Computed values

Within r²SCAN on r²SCAN+rVV10 geometries, the adsorbed product of the step OH* + AcOH → OAc* + H2O on hydroxylated anatase TiO2(001), with 4.7 terminal OH per nm² (coverage 0.78 per nm²) (remark: the real surface's full reconstruction is left out; the product may have lower forms) is found to have an adsorbate-induced vacuum level shift relative to the adsorbate-free surface of -0.13 eV. Intact adsorbed HfCp(NMe2)3 on fluorinated monoclinic HfO2(001), with 7.6 bridging F per nm² (coverage 0.95 per nm²) was studied in r²SCAN on r²SCAN+rVV10 geometries (remark: one of several forms of this termination; the surface is metastable, as it has a lower form), where its adsorbate-induced vacuum level shift relative to the adsorbate-free surface equals -1.12 eV. Within r²SCAN on r²SCAN+rVV10 geometries, reacted SiF2 (turned into ClF2Si (with Cl from the slab, on Si)) on Si(100)-(2×1), with one Cl on each dimer atom (coverage 0.85 per nm²) (remark: other products may be lower) is found to have an adsorbate-induced vacuum level shift relative to the adsorbate-free surface of -0.02 eV. Within r²SCAN on r²SCAN+rVV10 geometries, intact adsorbed SiH2(NEt2)2 on hydroxyl-covered (0001) face of alpha-Al₂O₃ bearing 15.3 bridged OH groups per square nanometre (adsorption density 0.73 nm⁻²) is found to have an adsorbate-induced vacuum level shift relative to the adsorbate-free surface of 0.32 eV. The adsorbed product of the step O-ZnCl* + H → O-Zn* + HCl (earlier: ZnCl2 binds at O-H and loses Cl as HCl) on α-cristobalite SiO₂(101) with 4.9 Q³ silanols/nm² (adsorption density 0.61 nm⁻²) was studied in r²SCAN on r²SCAN+rVV10 geometries (remark: the product may have lower forms), where its adsorbate-induced vacuum level shift relative to the adsorbate-free surface equals -0.44 eV. Within r²SCAN on r²SCAN+rVV10 geometries, intact adsorbed CoCp(CO)2 on bare AlN(10-10) (coverage 1.08 per nm²) is found to have an adsorbate-induced vacuum level shift relative to the adsorbate-free surface of -0.62 eV. Reacted BCl3 (split into BCl2HO (with OH from the slab, with no bond to the surface) and Cl (on Ge)) on Ge(100)-(2×1):H,OH with one of each on every dimer and all OH along the same edge of the row (adsorption density 0.78 nm⁻²) was studied in r²SCAN on r²SCAN+rVV10 geometries (remark: other products may be lower), where its adsorbate-induced vacuum level shift relative to the adsorbate-free surface equals 0.66 eV. Reacted HCHO (turned into CH3O (with H from the slab, on Si)) on Si0.5Ge0.5(100)-(2×1), with one H on each dimer atom (coverage 0.82 per nm²) was studied in r²SCAN on r²SCAN+rVV10 geometries (remark: one random arrangement of the alloy; other products may be lower), where its adsorbate-induced vacuum level shift relative to the adsorbate-free surface equals -0.03 eV.